First-principles data

According to hybrid DFT (HSE06), Cd5BeS3Te3 (Cm) has an onset of strong absorption (10 per μm) of 3.212 eV, a reflectance at 589 nm of 21.99 %, a refractive index at 589 nm of 2.762, an extinction coefficient at 589 nm of 0.099, a refractive index at 193 nm of 2.245 and an extinction coefficient at 193 nm of 1.858.

According to SCAN, TiCa₂GeO₆ (No. 87) (remark: doubtful: it includes the strain energy of another functional's geometry) has an energy of formation of -3.0 eV per atom.

At the DFT (r2SCAN) level, a (101)-oriented surface of In₅Zr₄Sc (No. 123) (slab thickness = 9.3 Å) shows a work function of 3.7 eV.

At the DFT (PBEsol) level, Fe2Pd2Ni5 (C2/m) shows a net moment of 1.1 μB per atom.

According to SevenNet-l3i5 (machine-learned potential), SnCuSb (No. 156) has a lowest optical phonon at the zone centre (negative if imaginary) of 75.52 cm⁻¹.

According to hybrid DFT (HSE06), ordered Sr₀.₂₅Ca₀.₇₅Zn₂ (No. 156) has a density of states within about 0.4 eV of the Fermi level of 0.379 states/eV per atom.

At the DFT-LDA level, the (010) surface of Mg2GaGe (P21/m) (6.0 Å film) shows a work function of 4.3 eV.

According to hybrid DFT (HSE06), the point defect Hf_Sc in Au₂IrSc (No. 123) (1 of 8 replaced) has a substitution energy of 0.5 eV.

According to DFT (PBEsol), SrNi4Cu8 (I4/mmm) has a bulk modulus of 135 GPa.

According to DFT (r2SCAN), the point defect Sr_Ba (site 1 of 2) in TiBaO₃ (No. 20) (1 of 6 replaced) has a lattice constant a of 5.736 Å, a lattice constant b of 9.878 Å, a lattice constant c of 13.94 Å, a mean distance from the doped site to its 12 nearest neighbours of 2.851 Å and a change in volume per atom of -1.177 %.

At the DFT (r2SCAN) level, a thin film exposing the (112̄0) face of NiPtO₂ (around 7 Å in thickness, indices relative to the ordered structure's axes, outermost Ni exchanged for Hg) shows a work function of 4.3 eV.

At the HISS level, a (100)-oriented surface of Bi₂CoLa₄ (No. 139) (slab thickness = 7.4 Å) shows a calculated band gap of 0.0 eV.

According to hybrid DFT (HSE06), the point defect V_Cs× (site 2 of 3) in ordered Cs₁.₅Rb₀.₅Te (No. 115) (simulation box of 24 atoms) has a calculated widest gap near the Fermi level of 2.325 eV, a net spin moment of the cell of 1 μB and a largest spin moment on one atom of 0.170 μB.

According to hybrid DFT (HSE06), a neutral Ni vacancy (site 1 of 3) in La2Ni4GeSi3 (P-4m2) (30-atom cell) has a density of states within about 0.4 eV of the Fermi level of 0.426 states/eV per atom.

According to DFT (PBEsol), the (101) surface of CeCuOTe (P4/nmm) (11.1 Å film) has a density of states within about 0.2 eV of the Fermi level of 1.652 states/eV per atom, a spin polarisation near the Fermi level of 97.60 % and a largest spin moment on one atom of 0.844 μB.

At the hybrid DFT (HSE06) level, the (100) surface of ZrNbNO3 (P21) (5.0 Å film) shows an electron affinity of 4.2 eV.